C4H14F2N2O10P2U2 [P-1]
functional: r2SCAN meta-GGA
r²SCAN energy gap without spin-orbit interaction: 2.73 eV

RbNaSO₄ [P2₁/m, no. 11]
functional: r2SCAN meta-GGA
r²SCAN energy gap without spin-orbit interaction: 5.94 eV

hafnium titanate [P2₁2₁2, no. 18]
functional: r2SCAN meta-GGA
r²SCAN energy gap without spin-orbit interaction: 3.10 eV
experimental value: HfTiO4 (orthorhombic, Pbcn): optical gap = 3.42 eV (nanostructure, nanocrystalline sputtered film, allowed indirect transition, optical transmission)

Na₂HgF₄ [I4₁/amd, no. 141]
functional: r2SCAN meta-GGA
r²SCAN energy gap without spin-orbit interaction: 2.78 eV

LiTaN₂ [C2/c, no. 15]
functional: r2SCAN meta-GGA
r²SCAN energy gap without spin-orbit interaction: 1.15 eV

CsLaSiSe₄ [P2₁, no. 4]
functional: r2SCAN meta-GGA
r²SCAN energy gap without spin-orbit interaction: 2.71 eV

CsTc(O2)2NCl [P212121]
functional: r2SCAN meta-GGA
r²SCAN energy gap without spin-orbit interaction: 2.85 eV

Ca₂PbCl₆ [P3̄1m, no. 162]
functional: r2SCAN meta-GGA
r²SCAN energy gap without spin-orbit interaction: 4.70 eV